First-principles data

rev-vdW-DF2 gives the sublimation 1/2 In2(C12H27O4Si)2(Me)4(s) → InC14H33O4Si(g) (C12H27O4Si has SMILES CC(C)(C)O[Si]([O-])(OC(C)(C)C)OC(C)(C)C) (molecular crystal, space group Pnn2, 2 formula units per primitive cell, hypothetical packing copied from the Al analogue) (remark: this method missed its lab check on differences between like compounds; the real compound may be bridged, and far less volatile; this functional's sublimation energies depend on the pseudopotentials) a static sublimation energy without vibrational contributions of 162.0 kJ/mol and a molar enthalpy of sublimation at T = 298 K, taken as the electronic sublimation energy minus 2RT of 157.1 kJ/mol.
r²SCAN+rVV10 predicts that anatase TiO2 with 1 Sr for Ti and 2 Ta for Ti in 16 formula units (lowest arrangement found, stress-free, space group C2) (remark: not checked against measurements) has a shortest unit-cell edge of 3.793 Å, a middle lattice parameter of 3.793 Å, a length of the longest unit-cell vector of 10.101 Å, a volume per formula unit of 36.34 Å^3 and a Δr_max from ideal atomic positions of 0.72 Å.
r²SCAN+rVV10 gives the reaction Si-C + CH3OH → Si-OCH3 + H-C of one molecule with one Si-C bond in organosilicate glass (SiCOH) with CH2 as a quarter of its bridges (modelled as Si32C16O48H32) (at one 1.86 Å bond picked for a low transition state, with the attacked Si bonded to 3 O and 1 C, and the leaving C to 2 H and 2 Si at angles of 110°, 110° and 112° to the bond) (remark: the glass is a bond-switching model) a zero-point energy correction to the pre-reaction complex energy (relative to the free gas and the empty glass) of 0.07 eV, a zero-point energy (ZPE) contribution to the transition state energy, referenced to the isolated molecule and the empty glass of -0.08 eV and a ΔE_ZPE for the reaction (starting from the free gas and the empty glass) of 0.08 eV.
ωB97M-V//r²SCAN+rVV10 gives the reaction AsH3(g) → AsH2* + H* (dissociative adsorption; AsH2 goes to the Ga atom and H to the As atom) at two bonded surface atoms (bare Ga and bare As) on GaAs (110) (clean surface, in-plane strain −3.0%) (1.27 nm² cell) (remark: not checked against measurements) a reactant adsorption energy (negative if bound) of -0.65 eV, an energy of reaction, from isolated reactants to product of -0.10 eV and an energy of the product at the best site found, relative to the separated reactants of -0.71 eV.
r²SCAN+rVV10 predicts that a C atom (in a molecule with no bond to the surface; bonded to 3 H and C; one of 8 alike) of intact adsorbed Hf(NEt2)4 on hydroxylated α-Al2O3(0001) (15.3 bridging OH/nm²) (coverage 0.73 per nm²) has a length of the C–H bond of 1.09 Å, an interatomic distance between bonded C atoms of 1.53 Å and a height h above the top non-H atom of the adsorbate-free slab of 3.1 Å.
RPBE//r²SCAN+rVV10 gives the removal of one surface atom as PdCl2(g) on initially bare Pd(111), after adsorbing 5.1 Cl per nm² (0.79 nm² cell) (remark: not checked against measurements; an upper bound; its electronic state is in doubt; r2SCAN+rVV10's magnetism here may be an artefact) a lowest-energy removal cost among the sites examined, any ligands taken off the surface of 3.31 eV.
DD-RSH-CAM gives the arsenic interstitial (As_i) in rock-salt lead sulfide (remark: a lower state may be missing; spin-orbit coupling matters here, and is left out; this method missed its lab check) a transition level ε(+1/-1) measured from the VBM of 0.35 eV and a transition level ε(+1/-1) measured down from the CBM of 0.24 eV.
BEEF-vdW + harmonic transition-state theory on rescaled rev-vdW-DF2 geometries and vibrations predicts that outward diffusion of O at the Al-terminated NiAl(100) surface (1.5 O atoms/nm², from its most stable site 2.15 to 4.3 Å deep to that up to 2.15 Å deep) (remark: not checked against measurements) has a log₁₀[k(200 °C)/s⁻¹] of 12.5, a log₁₀[k(300 °C)/s⁻¹] of 12.6 and a log₁₀[k(400 °C)/s⁻¹] of 12.7.
r²SCAN+rVV10 on rev-vdW-DF2 geometries gives an ordered monolayer of the carboxylic acid C3H6O2 (R-COOH → RCOO* + ½ H2, R = ethyl) on bare Ta(110) (5.21 molecules per nm², 2 per cell) (remark: this kind of calculation missed its lab check; such changes were mostly too negative; a carboxylate has bent over, and binds through its carbon too) an overlayer-induced change in work function ΔW of -1.44 eV.
TASK predicts that C at an interstitial site near the interface between (0001)-oriented 4H-SiC and its Al2O3 overlayer (3.1 Å into the amorphous Al2O3 from interface 1, the Si face, (0001), of 4H-SiC against Al2O3, bonded to 1 Al + 2 O at charge +2, bonded to 4 Al at charge -4) (remark: one site in one model; includes a wider rearrangement of the stack; the defect moves or rebonds away from this site; not converged with the cell's size; its depth differs with its charge; the same calculation in HSE06 missed its lab check) has an effective correlation energy U for defect charge q = -3 of 1.26 eV.
DFT (r2SCAN) gives a Ga atom (bonded to 4 O; 3.84 Å from the defect) at an O vacancy (charge +2; the missing O was bonded to 3 Ga; nearest metals Ga at 1.8 Å, Ga at 2.3 Å, Ga at 2.4 Å, Ga at 2.5 Å and In at 3.5 Å) in amorphous indium gallium oxide with an atomic In:Ga ratio of 1:5 (remark: such values missed their lab check; a learned potential made the glass) a ⁷¹Ga quadrupolar coupling constant C_Q of -16.6 MHz and a quadrupole asymmetry parameter η of 0.63.
r²SCAN+rVV10 predicts that the band of the O-H stretch of weakly hydrogen-bonded OH bonded to Si (the lower in wavenumber of 2 such; one mode per cell) at the reacting site after the step O-SiMe3* + MoO2Cl2 → O-MoO2Cl* + SiMe3Cl (earlier: SiMe3(NMe2) binds at O-H and loses NMe2 as HNMe2) on hydroxylated (101) face of α-cristobalite SiO2 with 4.9 OH nm⁻² present as single silanols (1.6 nm² cell) (remark: the product may have lower forms) has an avg. bond length (stretching bonds) of 0.966 Å, a Cartesian IFC between the bonded atoms in the bond direction of 47.9 eV/Å² and a hydrogen-bonding distance r(H···O) of 2.54 Å.